DFT results

GGA-PBEsol predicts that O_i at the asymmetric Σ27 GB of fcc Cu, (1 $\bar{4}$ 1)/($\bar{1}$1 $\bar{4}$ 5), θ = 35.4° (rank 1 among 91 sites, lowest MLIP energy first, solute density 1.23 nm⁻²) (remark: not checked against measurements) has a binding energy relative to the solute's most stable bulk Cu site, negative when bound of -1.32 eV.
r²SCAN predicts that in-plane Mn diffusion at the Cu(111)/TiN(111) coincidence interface (N-terminated TiN) (coincidence-site match of 4:3 surface cells, θ = 30°, TiN strain -2.4%, -2.4%) (remark: this method missed its lab check; an idealized interface) has a ΔE for moving the solute from its most stable bulk Cu site to the segregation site (negative = downhill) of -0.72 eV.